Simulation summary

1. reduced-density amorphous InGaZnO₄ (ρ = 5.24 g cm⁻³), In atom (with a share of the trapped electrons; neighbours O at 2.09, 2.19, 2.21 and 2.57 Å; nearest metal In at 2.74 Å; 1.56 Å from the defect) at an O vacancy holding one H (charge -1; as H on metal; the missing O was bonded to 2 In and 1 Ga; nearest metals In at 1.6 Å, In at 2.0 Å, In at 2.9 Å, In at 3.5 Å and Ga at 3.5 Å): r2SCAN meta-GGA (remark: a learned potential made the glass; metals trap two of the electrons, and in HSE06 such forms are almost never as stable as charge +1) gain of s electrons in the atom's sphere (relative to the same atom without the defect) 0.12